Computed values

At the HSE06 level, Cu on Ga's site with added H near the interface of amorphous SiO2 on amorphous InGaZnO4 (2.8 Å into the amorphous InGaZnO4 from interface 1) (remark: one site in one model; a metastable level; the glass itself may hold the carrier; not checked against measurements) shows a transition level above valence band of amorphous InGaZnO4 (+1/0) of 0.71 eV.
According to TASK, N on O's site near the interface of amorphous Al2O3 on amorphous InGaZnO4 (0.4 Å into the amorphous Al2O3 from interface 2, at a site bonded to 2 Al + 2 In) (remark: one site in one model; the glass itself may hold the carrier; includes a wider rearrangement of the stack; an unsure charge correction; the same calculation in HSE06 missed its lab check) has a transition level above valence band of amorphous InGaZnO4 (+5/+4) of 0.38 eV and a transition level above valence band of amorphous InGaZnO4 (+4/+2) of 0.82 eV.
According to HSE06, a Ga vacancy near the interface of amorphous HfO2 on amorphous InGaZnO4 (1.0 Å into the amorphous InGaZnO4 from interface 1) (remark: one site in one model; a metastable level; includes a wider rearrangement of the stack; an unsure charge correction; this method missed its lab check) has a transition level above valence band of amorphous InGaZnO4 (+3/+2) of 1.44 eV.